crystal	space group	method	quadrupole coupling size (Na) [MHz]	highest NQR line (Na) [MHz]	field gradient Vzz (V) [×10²¹ V/m²]	field gradient's asymmetry (V)	quadrupole coupling size (V) [MHz]	highest NQR line (V) [MHz]
K3Na3VCl8	R-3m	r²SCAN+U+rVV10	1.01	0.514	0.196	0.00	0.246	0.053